We ran r2SCAN+rVV10 on Mg-substituted m-phase HfO₂ (P21/c) with a Mg cation fraction of 9.38% and a compensating O-vacancy fraction of 4.69% (no applied stress, one SQS realization with cell contents Hf₂₉Mg₃O₆₁) (remark: not checked against measurements) and found that its short lattice constant of the pseudocubic cell is 5.111 Å, its intermediate-length cell edge in the pseudocubic setting is 5.124 Å and its longest pseudocubic lattice parameter is 5.268 Å.
We ran LDA on polar o-ZrO₂ with 3.12% of the cations replaced by Ba and 1.56% of the O sites left vacant as compensation (Zr₃₁BaO₆₃ SQS supercell, one configuration, matched to the polar phase's (111) plane at -2% biaxial strain, own lowest-energy orientation) (remark: not checked against measurements) and found that its short lattice constant of the pseudocubic cell is 4.981 Å, its intermediate-length cell edge in the pseudocubic setting is 5.016 Å and its longest pseudocubic lattice parameter is 5.189 Å.
We ran r2SCAN+rVV10 on o-Hf₀.₅Zr₀.₅O₂ (Pca2₁, polar) (Hf₁₆Zr₁₆O₆₄ SQS supercell, one configuration, matched to the polar phase's (001) plane at +1% biaxial strain, own lowest-energy orientation) (remark: not checked against measurements) and found that its short lattice constant of the pseudocubic cell is 5.013 Å, its intermediate-length cell edge in the pseudocubic setting is 5.090 Å and its longest pseudocubic lattice parameter is 5.303 Å.
When Al-substituted m-phase Hf₀.₅Zr₀.₅O₂ (P21/c) with an Al cation fraction of 6.25% and a compensating O-vacancy fraction of 1.56% (Hf₁₅Zr₁₅Al₂O₆₃ SQS supercell, one configuration, matched to the polar phase's (001) plane at +1% biaxial strain, own lowest-energy orientation) is calculated with LDA (remark: not checked against measurements), the short lattice constant of the pseudocubic cell is 5.027 Å, the intermediate-length cell edge in the pseudocubic setting is 5.112 Å and the longest pseudocubic lattice parameter is 5.230 Å.
When Ce-doped monoclinic (P21/c) HfO₂ with 12.5% of the cation sites substituted, the dopants filling adjacent cation planes in turn, normal to the polar phase's c axis (fully relaxed Hf₂₈Ce₄O₆₄ supercell) is calculated with HSE06 (remark: not checked against measurements), the short lattice constant of the pseudocubic cell is 5.180 Å, the intermediate-length cell edge in the pseudocubic setting is 5.213 Å and the longest pseudocubic lattice parameter is 5.359 Å.
When polar orthorhombic Hf₀.₅Zr₀.₅O₂ with Ce substituting for 6.25% of the cations (Hf₁₅Zr₁₅Ce₂O₆₄ SQS supercell, one configuration, matched to the polar phase's (001) plane at -3% biaxial strain, own lowest-energy orientation) is calculated with r2SCAN+rVV10 (remark: not checked against measurements), the short lattice constant of the pseudocubic cell is 4.915 Å, the intermediate-length cell edge in the pseudocubic setting is 5.112 Å and the longest pseudocubic lattice parameter is 5.329 Å.
When t-phase Hf₀.₅Zr₀.₅O₂ (P42/nmc) with 6.25% Y (cation-site basis) and 1.56% compensating O vacancies (O-site basis) (Hf₁₅Zr₁₅Y₂O₆₃ SQS supercell, one configuration, matched to the polar phase's (001) plane at -1% biaxial strain, own lowest-energy orientation) is calculated with PBEsol (remark: not checked against measurements), the short lattice constant of the pseudocubic cell is 4.999 Å, the intermediate-length cell edge in the pseudocubic setting is 5.094 Å and the longest pseudocubic lattice parameter is 5.201 Å.
We ran r²SCAN on Pb-substituted m-phase Hf₀.₅Zr₀.₅O₂ (P21/c) with a Pb cation fraction of 3.12% and a compensating O-vacancy fraction of 1.56% (no applied stress, one SQS realization with cell contents Zr₁₆Hf₁₅PbO₆₃) (remark: not checked against measurements) and found that its short lattice constant of the pseudocubic cell is 5.128 Å, its intermediate-length cell edge in the pseudocubic setting is 5.227 Å and its longest pseudocubic lattice parameter is 5.310 Å.
We ran r2SCAN+rVV10 on monoclinic (P21/c) HfO2 with Si on 6.25% of the cation sites (clamped to the polar phase's (111) plane at 0% biaxial strain, in its own lowest orientation, one quasi-random Hf30Si2O64 cell) (remark: not checked against measurements; the monoclinic phase is strongly distorted) and found that its short lattice constant of the pseudocubic cell is 5.015 Å, its intermediate-length cell edge in the pseudocubic setting is 5.151 Å and its longest pseudocubic lattice parameter is 5.388 Å.
When Pb-doped antipolar orthorhombic Pbca ZrO₂ with 9.38% Pb on the cation sites and 4.69% charge-compensating O vacancies on the O sites (no applied stress, one SQS realization with cell contents Zr₂₉Pb₃O₆₁) is calculated with PBEsol (remark: not checked against measurements), the short lattice constant of the pseudocubic cell is 5.007 Å, the intermediate-length cell edge in the pseudocubic setting is 5.144 Å and the longest pseudocubic lattice parameter is 5.288 Å.
We ran HSE06 on cation–anion co-doped tetragonal HfO₂ (P42/nmc) with Sc on 6.25% of cation sites and F on 3.12% of anion sites (no applied stress, one SQS realization with cell contents Hf₃₀Sc₂O₆₂F₂) (remark: not checked against measurements) and found that its short lattice constant of the pseudocubic cell is 5.064 Å, its intermediate-length cell edge in the pseudocubic setting is 5.070 Å and its longest pseudocubic lattice parameter is 5.200 Å.
When t-phase Hf₀.₅Zr₀.₅O₂ (P42/nmc) with 12.5% In (cation-site basis) and 3.12% compensating O vacancies (O-site basis) (no applied stress, one SQS realization with cell contents Hf₁₄Zr₁₄In₄O₆₂) is calculated with r²SCAN (remark: not checked against measurements; the tetragonal cell has distorted in this method), the short lattice constant of the pseudocubic cell is 5.097 Å, the intermediate-length cell edge in the pseudocubic setting is 5.120 Å and the longest pseudocubic lattice parameter is 5.192 Å.
When dual cation-doped m-HfO₂ (P21/c) with Al on 6.25% and Y on 6.25% of cation sites and charge-compensating vacancies on 3.12% of O sites (no applied stress, one SQS realization with cell contents Hf₂₈Al₂Y₂O₆₂) is calculated with r2SCAN+rVV10 (remark: not checked against measurements), the short lattice constant of the pseudocubic cell is 5.124 Å, the intermediate-length cell edge in the pseudocubic setting is 5.164 Å and the longest pseudocubic lattice parameter is 5.267 Å.
We ran PBEsol on t-phase Hf₀.₅Zr₀.₅O₂ (P42/nmc) with 6.25% Sc (cation-site basis) and 1.56% compensating O vacancies (O-site basis) (Hf₁₅Zr₁₅Sc₂O₆₃ SQS supercell, one configuration, matched to the polar phase's (111) plane at -2% biaxial strain, own lowest-energy orientation) (remark: not checked against measurements; the tetragonal cell is distorted, and is tetragonal only on average) and found that its short lattice constant of the pseudocubic cell is 5.072 Å, its intermediate-length cell edge in the pseudocubic setting is 5.073 Å and its longest pseudocubic lattice parameter is 5.199 Å.
When Zn-substituted m-phase Hf₀.₅Zr₀.₅O₂ (P21/c) with a Zn cation fraction of 3.12% and a compensating O-vacancy fraction of 1.56% (Zr₁₆Hf₁₅ZnO₆₃ SQS supercell, one configuration, matched to the polar phase's (111) plane at 0% biaxial strain, own lowest-energy orientation) is calculated with r2SCAN+rVV10 (remark: not checked against measurements; the monoclinic phase is strongly distorted), the short lattice constant of the pseudocubic cell is 5.068 Å, the intermediate-length cell edge in the pseudocubic setting is 5.174 Å and the longest pseudocubic lattice parameter is 5.387 Å.
We ran r2SCAN+rVV10 on t-phase Hf₀.₅Zr₀.₅O₂ (P42/nmc) with 6.25% Ga (cation-site basis) and 1.56% compensating O vacancies (O-site basis) (Hf₁₅Zr₁₅Ga₂O₆₃ SQS supercell, one configuration, matched to the polar phase's (111) plane at -1% biaxial strain, own lowest-energy orientation) (remark: not checked against measurements; the tetragonal cell is distorted, and is tetragonal only on average) and found that its short lattice constant of the pseudocubic cell is 5.059 Å, its intermediate-length cell edge in the pseudocubic setting is 5.075 Å and its longest pseudocubic lattice parameter is 5.173 Å.
When monoclinic (P21/c) Hf0.5Zr0.5O2 with Nb on 6.25% of the cation sites and N on 3.12% of the anion sites (stress-free, one quasi-random Hf15Zr15Nb2O62N2 cell) is calculated with r²SCAN (remark: not checked against measurements), the short lattice constant of the pseudocubic cell is 5.127 Å, the intermediate-length cell edge in the pseudocubic setting is 5.188 Å and the longest pseudocubic lattice parameter is 5.319 Å.
When tetragonal (P42/nmc) Hf0.5Zr0.5O2 with N on 1.56% of the anion sites and F on 1.56% of the anion sites (no applied stress, one SQS realization with cell contents Hf₁₆Zr₁₆O₆₂NF) is calculated with HSE06 (remark: not checked against measurements; the tetragonal cell is distorted, and is tetragonal only on average), the short lattice constant of the pseudocubic cell is 5.092 Å, the intermediate-length cell edge in the pseudocubic setting is 5.094 Å and the longest pseudocubic lattice parameter is 5.240 Å.
When monoclinic (P21/c) ZrO2 with In on 12.5% of the cation sites and Nb on 12.5% of the cation sites (stress-free, one quasi-random Zr24In4Nb4O64 cell) is calculated with r²SCAN (remark: not checked against measurements), the short lattice constant of the pseudocubic cell is 5.141 Å, the intermediate-length cell edge in the pseudocubic setting is 5.201 Å and the longest pseudocubic lattice parameter is 5.336 Å.
We ran r2SCAN+rVV10 on Cd-substituted m-phase HfO₂ (P21/c) with a Cd cation fraction of 9.38% and a compensating O-vacancy fraction of 4.69% (no applied stress, one SQS realization with cell contents Hf₂₉Cd₃O₆₁) (remark: not checked against measurements) and found that its short lattice constant of the pseudocubic cell is 5.118 Å, its intermediate-length cell edge in the pseudocubic setting is 5.171 Å and its longest pseudocubic lattice parameter is 5.291 Å.
We ran r²SCAN on antipolar orthorhombic (Pbca) ZrO2 with Al on 6.25% of the cation sites and compensating vacancies on 1.56% of the O sites (clamped to the polar phase's (001) plane at -2% biaxial strain, in its own lowest orientation, one quasi-random Zr30Al2O63 cell) (remark: not checked against measurements) and found that its short lattice constant of the pseudocubic cell is 4.953 Å, its intermediate-length cell edge in the pseudocubic setting is 5.171 Å and its longest pseudocubic lattice parameter is 5.247 Å.
We ran HSE06 on dual cation-doped m-Hf₀.₅Zr₀.₅O₂ (P21/c) with Y on 12.5% and Ti on 6.25% of cation sites and charge-compensating vacancies on 3.12% of O sites (no applied stress, one SQS realization with cell contents Hf₁₃Zr₁₃Y₄Ti₂O₆₂) (remark: not checked against measurements) and found that its short lattice constant of the pseudocubic cell is 5.186 Å, its intermediate-length cell edge in the pseudocubic setting is 5.203 Å and its longest pseudocubic lattice parameter is 5.321 Å.
We ran r2SCAN+rVV10 on monoclinic (P21/c) ZrO2 with Si on 3.12% of the cation sites (stress-free, one quasi-random Zr31SiO64 cell) (remark: not checked against measurements) and found that its short lattice constant of the pseudocubic cell is 5.129 Å, its intermediate-length cell edge in the pseudocubic setting is 5.184 Å and its longest pseudocubic lattice parameter is 5.338 Å.
We ran r²SCAN on Lu-substituted m-phase ZrO₂ (P21/c) with a Lu cation fraction of 18.8% and a compensating O-vacancy fraction of 4.69% (no applied stress, one SQS realization with cell contents Zr₂₆Lu₆O₆₁) (remark: not checked against measurements; the monoclinic phase is strongly distorted) and found that its short lattice constant of the pseudocubic cell is 5.204 Å, its intermediate-length cell edge in the pseudocubic setting is 5.206 Å and its longest pseudocubic lattice parameter is 5.344 Å.